| Formula | Symmetry | Case | Theory | Frequency ω at which the normalized cumulative κ$_L$ reaches 50% [1/cm] | Frequency ω at which the normalized cumulative κ$_L$ reaches 90% [1/cm] |
|---|---|---|---|---|---|
| SnBi$_2$SrS$_6$ | R3 | calculated at 300 K | r2SCAN+rVV10 | 30 | 101 |
| MoVSc$_2$O$_6$ | R3 | calculated at 300 K | r2SCAN+U | 84 | 227 |
| In$_2$Mg$_2$SeS$_4$ | P-3m1 | calculated at 600 K | r2SCAN+rVV10 | 60 | 105 |
| AsO$_2$ (arsenic dioxide) | P-1 | calculated at 600 K | r2SCAN+rVV10 | 51 | 242 |
| ZrAgRbSeS$_2$ | P2$_1$/m | calculated at 300 K | r2SCAN+rVV10 | 30 | 139 |
| V$_2$TaTiO$_6$ | P1 | calculated at 600 K | r2SCAN+U | 64 | 189 |
| KLaSiSe4 | P21 | at 600 K | r2SCAN+rVV10 | 25 | 137 |
| InSbS | Cm | calculated at 300 K | r2SCAN+rVV10 | 33 | 75 |
| Ba4Cu2O7 | P21/c | at 600 K | r2SCAN meta-GGA | 43 | 107 |
| epsilon-Ti2N | P42/mnm | at 300 K | r2SCAN meta-GGA | 158 | 234 |
| Li$_8$SiO$_6$ (octalithium silicate) | P6$_3$cm | calculated at 300 K | r2SCAN meta-GGA | 102 | 179 |
| Mn$_4$Sr$_7$O$_{15}$ | P2$_1$/c | calculated at 300 K | r2SCAN+U | 51 | 313 |
| K2NiF4-type potassium tetrafluorozincate | - | calculated at 300 K | r2SCAN meta-GGA | 62 | 240 |
| nickel orthoborate kotoite | - | calculated at 600 K | r2SCAN+U | 85 | 209 |
| Ca$_2$NH (calcium nitride hydride) | Fd-3m | calculated at 300 K | r2SCAN meta-GGA | 75 | 203 |
| FeSiP$_3$O$_{11}$ | R-3c | calculated at 600 K | r2SCAN+U | 63 | 268 |
| CuNiO2 | C2/m | at 300 K | r2SCAN+U | 84 | 213 |
| InAuZr | F-43m | calculated at 300 K | r2SCAN meta-GGA | 53 | 128 |
| HfCrCuS$_4$ | Imma | calculated at 300 K | r2SCAN meta-GGA | 38 | 122 |
| P (phosphorus) | P-3m1 | calculated at 600 K | r2SCAN+rVV10 | 123 | 183 |
| SnCdAsP | R3m | calculated at 300 K | r2SCAN+rVV10 | 35 | 79 |
| ErRbO$_2$ | R-3m | calculated at 300 K | r2SCAN meta-GGA | 85 | 156 |
| Au$_2$SrF$_8$ | I422 | calculated at 300 K | r2SCAN meta-GGA | 28 | 102 |
| FeRuTe4 | P2/m, #10 | 600 K | r2SCAN meta-GGA | 72 | 142 |